First-principles data

Calculations on C20H8N2S4 in P21/c (at 1 GPa) with HSE06+D3 yield a calculated minimum direct band gap of 2.623 eV.
With GW (G0W0 from r2SCAN), we obtain for Mg4Sn3S7 in Imm2 (at 1 GPa) a calculated minimum direct band gap of 1.098 eV.
With HSE06+D3, we obtain for Zr2TiS4Se2 in P3m1 a calculated minimum direct band gap of 0.782 eV.
With HSE06, we obtain for K3ClBr2 in P-3m1 a calculated minimum direct band gap of 5.617 eV, a shear modulus (VRH average) of 8.46 GPa, an E_VRH of 21.40 GPa, a second-order elastic constant C11 of 25.68 GPa, a second-order elastic constant C12 of 8.46 GPa and a second-order elastic constant C13 of 11.21 GPa.
Calculations on KGaS2 in C2 with mBEEF yield a calculated minimum direct band gap of 3.767 eV.
Calculations on C4H9N5 in C2/c (under biaxial strain of -1.5% in the (001) plane) with HSE06+D3 yield a calculated minimum direct band gap of 6.968 eV, a strain energy of 0.627 meV atom⁻¹ and a mean biaxial stress (tension positive) of -0.550 GPa.
Calculations on BaSr2CaS4 in Cmmm (under biaxial strain of -1% in the (001) plane) with PBEsol+D3 yield a calculated minimum direct band gap of 2.043 eV.
With rVV10, we obtain for CF4 phase II (at 8 GPa) a calculated minimum direct band gap of 9.910 eV.
Calculations on SbInF6 in R-3 (under biaxial strain of -2.25% in the (0001) plane) with sX-LDA yield a calculated minimum direct band gap of 4.686 eV.
With HSE06, we obtain for RuAsSe in P21/c a calculated minimum direct band gap of 1.698 eV and a hole effective mass (harmonic mean over directions) of 0.850 m_e.
Calculations on Cd5OTe4 in I-4m2 ([001] axis strained uniaxially by -1.2%) with GW (G0W0 from r2SCAN) yield a calculated minimum direct band gap of 1.341 eV.
With r2SCANh, we obtain for C9H5N in P-1 (under biaxial strain of -1.5% in the (001) plane) a calculated minimum direct band gap of 3.717 eV.
With WC, we obtain for SrGa2P2 in P63/mmc (constrained to the SrAl2P2 lattice) (remark: doubtful: the gap is so narrow that the bands may be crossed or inverted) a calculated minimum direct band gap of 0.372 eV.
With HSE12, we obtain for BaGeAs2O8 in C2/m (+1.6% biaxial strain in the (001) plane, other dimensions held) a calculated minimum direct band gap of 5.475 eV and a median optical excitation energy of 12.68 eV.
Calculations on NaKSe in Cmme with WC yield a calculated minimum direct band gap of 1.154 eV.
Calculations on Mg4Zn3CdSe8 in C2 ([001] axis strained uniaxially by +4.5%) with r2SCAN0 yield a calculated minimum direct band gap of 3.693 eV.
Calculations on SiHI3 in P63 (at 2 GPa) with HSE06+D3 yield a calculated minimum direct band gap of 4.273 eV.
With PBEsol, we obtain for Ag3AuHg2O8 in P-1 ([100] axis strained by +2%, remaining dimensions unchanged) a calculated minimum direct band gap of 0.801 eV.
Calculations on ordered AlTe0.5Se0.5 in P-3m1 with GW (G0W0 from r2SCAN) yield a calculated minimum direct band gap of 2.660 eV.
Calculations on C6H8N2O2Te in P21/c with HISS yield a calculated minimum direct band gap of 3.223 eV and a hole effective mass (harmonic mean over directions) of 5.111 m_e.
Calculations on Na2SiSe3 in P21/c with PBEsol yield a calculated minimum direct band gap of 1.897 eV.
With r2SCAN, we obtain for β-Zn2V2O7 (shear strain of +5.4% between the [010] and [100] directions) a calculated minimum direct band gap of 2.514 eV.
With DSH, we obtain for C16H6Cl2N4 in P21/c (at 6 GPa) a calculated minimum direct band gap of 2.775 eV.
Calculations on ScSb3Se4Te2 in Cm ([010] axis strained uniaxially by -2%) with mTASK yield a calculated minimum direct band gap of 1.548 eV.
Calculations on ordered SnS1.5Se0.5 in P-1 (-3.6% (001) biaxial strain, out-of-plane dimension fixed) with HSE06+D3(BJ) yield a calculated minimum direct band gap of 1.310 eV.
Calculations on CaPb3Ge2O8 in C2 ([010] axis strained uniaxially by +1%) with r2SCAN yield a calculated minimum direct band gap of 3.376 eV.
Calculations on ordered Ga0.5Al0.5As in P-4m2 (shear strain of +1.8% between the [100] and [001] directions) with HSE03 yield a calculated minimum direct band gap of 1.753 eV.
Calculations on InGaPAs in Cm ([001] axis strained uniaxially by +3%) with PBEsol (remark: doubtful: the gap is so narrow that the bands may be crossed or inverted) yield a calculated minimum direct band gap of 0.019 eV.
Calculations on LaAlSiO in P63mc (at 5 GPa) with PBEsol yield a calculated minimum direct band gap of 0.980 eV.
With AK13, we obtain for Be2Zn3S5 in R3m (+2.4% uniaxial strain along [0001], other dimensions held) a calculated minimum direct band gap of 3.958 eV.
With HSE06, we obtain for LuTaSe4 in P2/c (at 1 GPa) a calculated minimum direct band gap of 1.231 eV.
With TASK, we obtain for TeO3 in P6322 a calculated minimum direct band gap of 1.533 eV.